Calculations on theta-phase CuAl2, (112)[1-10] symmetric tilt GB, Mg on Al site (substituting for Al 2.8 Å from the boundary plane, one solute atom per 0.83 nm²) with r2SCAN (remark: not checked against measurements) yield a segregation energy relative to a substitutional site in bulk CuAl2 (negative = favorable segregation) of -0.21 eV.

With ωB97M-V//ωB97X-D3(BJ), we obtain for bond cleavage in isolated CoI(CO)3⁻ giving CoI(CO)2⁻ + CO (remark: not checked against measurements; spin-contaminated) a dissociation energy D_0 of 1.13 eV.

Calculations on the gas-phase dissociation GeH2(vinyl) → GeH(vinyl) + H with r²SCAN-D4//ωB97X-D3(BJ) (remark: not checked against measurements) yield a bond dissociation energy at 0 K of 2.48 eV.

Calculations on a surface Ti atom (bonded to 6 Si, and to 2 O of the adsorbate; 0.1 Å above the adsorbate-free surface's top heavy atom) beside intact adsorbed RuO4 on clean C54-TiSi2(001) slab (coverage 0.64 per nm²) with r²SCAN ΔSCF on r²SCAN+rVV10 geometries (remark: its lab check passed, but had no case like this; the thin slab distorts; the surface is metastable, as it has a lower form; partly dissociated, with a bond stretched by over 18%; at best metastable, as a reacted form is lower; a bond of the surface opens) yield a ΔBE(Ti 2p3/2) vs. the substrate peak of 1.02 eV, an initial-state Ti 2p3/2 chemical shift referenced to the substrate signal of 1.38 eV and a Ti 2p3/2 final-state shift vs. the substrate line of -0.36 eV.

With HSE06 ΔSCF on r²SCAN geometries, we obtain for a complex of an O-on-N substitution and a Zn-on-Ga substitution in α-gallium nitride (charge 0, atom: Ga with 3 N at 1.92 to 1.93 Å and 1 O at 1.96 Å, 2.0 Å from the defect) (remark: such values missed their lab check, which had only other elements) a ΔBE(Ga 2p) vs. defect-free bulk of 0.47 eV.

With rev-vdW-DF2//r²SCAN+rVV10, we obtain for tricarbonyl(trimethylenemethane)ruthenium adsorbed on a full inhibitor layer of (dimethylamino)trimethylsilane (bound by SiMe3(NMe2) + H* → SiC3H9* + C2H7N; 3.0 per nm²) on hydroxylated monoclinic ZrO2(-111), with 4.5 bridging OH per nm² (1.33 nm² cell) (remark: not checked against measurements) a molecular ΔE_ads (negative for binding) of -0.39 eV.

With ωB97M-V//PBE0-D3(BJ), we obtain for the gas-phase reaction Ru(hfac)2(CO)2 → Ru(hfac)(CO)2 + hfac (hfac: hexafluoroacetylacetonato) (remark: not checked against measurements) a bond strength as the dissociation enthalpy at T = 298 K of 336.8 kJ/mol, a reaction free energy at 298 K and 1 bar of 265 kJ/mol, a reaction free energy at 500 K and 1 bar of 215 kJ/mol and a reaction free energy at 700 K and 1 bar of 165 kJ/mol.

Calculations on the etch step (*N)2(*NH)SiF + H2O(g) → (*N)(*NH)SiF(OH) + *NH (H2O breaking the Si-N back bond (to *N)) on a-Si3N4 with 4.3 NH2/nm² and 4.3 NH/nm² (at the Si that starts bonded to F at 1.61, N at 1.70, N at 1.78 and N at 1.82 Å, whose 1.82 Å bond breaks, 1.16 nm² cell) with rev-vdW-DF2//r²SCAN+rVV10 (remark: r2SCAN+rVV10 missed its lab check on barriers; its edge-sharing tetrahedra may be unusually reactive; one patch of a glass that a learned potential made; one site of one small amorphous model; the surface is metastable, as it has a lower form) yield an E_act (adsorbed reactants → TS) of 1.34 eV, an E(TS) − E(separated reactants) of 0.62 eV and a reverse barrier of 2.36 eV.

Calculations on the reaction Si-N + HF → Si-F + H-N of one molecule with one Si-N bond in Si-rich a-SiN:H with 13 at.% H (Si52N56H16 model) (at one 1.75 Å bond picked as typical, with the attacked Si bonded to 1 H and 3 N, and the leaving N to 3 Si at angles of 108° and 125° to the bond) with r²SCAN on r²SCAN+rVV10 geometries (remark: the same calculation in r2SCAN+rVV10 missed its lab check on reaction energies; the glass is a bond-switching model; the attacked bond doesn't fully break) yield an energy of reaction from the separated gas molecule and glass, negative when energetically favored of 0.42 eV.

With r2SCAN, we obtain for H migration by the interstitial mechanism in ZnTe in F-43m (path: the lowest for long-range travel, charge +1) (remark: not checked against measurements) a diffusion energy barrier of 0.46 eV.

With transition-state theory on optB88-vdW//r²SCAN+rVV10, we obtain for MoCl5 adsorbed on a full inhibitor layer of aniline (bound by aniline → C6H6N* + ½ H2; 2.0 per nm²), less one molecule per cell, on bare Co(0001) (1.47 nm² cell, gas at 10 Pa) (remark: not checked against measurements; its electronic state is in doubt; with estimated vibrations) a log10 of the fractional coverage of physisorbed or chemisorbed intact molecules in equilibrium with the gas at 400 °C, not counting reactions of 0.0.

Calculations on O-adsorbed Al(111) (θ = 29.0 O/nm², initially adsorbate-free surface) (0.83 nm² cell) with r²SCAN+rVV10 (remark: a rebuilt layer, which a real surface needn't reach) yield a nbb,broken per simulation cell of 72.

Calculations on SrNi2Ge in P63/mmc, #194 with r²SCAN with spin–orbit coupling (remark: not checked against measurements) yield a total Fermi surface area, summed over both spins of 28.0 Å⁻², an average Fermi velocity of 6.23 ×10⁵ m/s and a g(EF), electronic density of states per atom at the Fermi level of 0.554 states/(eV atom).

Calculations on the gas-phase reaction Sn(iBu)4 → Sn(iBu)3 + iBu with PBE0-D3(BJ) yield a bond strength as the dissociation enthalpy at T = 298 K of 270.2 kJ/mol and an entropy change of the reaction at 298 K and 1 bar of 213 J/(mol K).

Calculations on AlH2* + CoCl2* -> AlH2Cl* + CoCl* on Al/Co-terminated CoAl (110) with harmonic transition-state theory on rev-vdW-DF2 (remark: this method missed its lab check on barriers; the program warned about an electronic state; the saddle is only one stage's, and another may be higher; DFT didn't follow the whole path) yield a log₁₀(k_−1/s⁻¹), reverse step, per site with θ = 1 for each reacting adsorbate, T = 300 °C of 2.2.

Calculations on the etch step HCl(g) → Cl (on 2 Hf) + H (on 1 O) (HCl splitting its H-Cl bond, starting over Hf and O) on bare monoclinic HfO2(001) (1.06 nm² cell) with HSE06-D3(BJ)//r²SCAN+rVV10 (remark: not checked against measurements; other bonds change too; the surface is metastable, as it has a lower form) yield a ΔE_rxn for the same dissociation from isolated reactants to the lowest-energy product located (not necessarily the bonding shown in the equation) of -3.17 eV.